Computed values

Task: estimate the r²SCAN with semicore states result for an O atom (bonded to 3 In at 2.03 to 2.15 Å) in low-density a-InGaZnO4 (ρ = 4.75 g/cm³) (quenched structure 6, no defects) (remark: such values missed their lab check; a learned potential made the glass).
Answer: C_Q(¹⁷O) 5.91 MHz